BF<sub>3</sub> on pristine rutile-type TiO<sub>2</sub>(110), undissociated, 0.87 molecules/nm² by r2SCAN+rVV10 (remark: at best metastable, as a reacted form is lower in r2SCAN+rVV10) → shortest bond length between an F atom of the adsorbate and an Ti atom of the surface 2.13 angstrom, shortest bond length between an B atom of the adsorbate and an O atom of the surface 1.51 angstrom, largest Δr(B–F) upon adsorption 0.136 angstrom